According to LDA on r²SCAN+rVV10 geometries, a free-standing (101) film of 6 cation layers cut from tetragonal (P42/nmc) Hf0.5Zr0.5O2 (indexed on a 3.6 × 3.6 × 5.2 Å cell, Hf and Zr in alternate planes, bare, doped with 1 Ce for Hf per 45 Å² cell, dopants in the middle layers) (remark: not checked against measurements) has a solution energy (taking up fluorite CeO2 and giving off monoclinic HfO2) of 0.220 eV per Ce and a magnitude of the change on doping in the vacuum-level step of 0.00 eV.